ωB97X-D3(BJ) run on gas-phase abstraction reaction of H atoms with TaCl₅ to give TaCl₄ and HCl finished: Hirshfeld charge of Ta in the first product = 0.54 e, new H–Cl bond length in the second product = 1.28 Å, MBO of the newly formed H–Cl bond in product 2 = 0.99